Computed values

[PBE+D3(BJ)] monoclinic Te₁₁Se [C2]: energy of formation = 0.00 eV per atom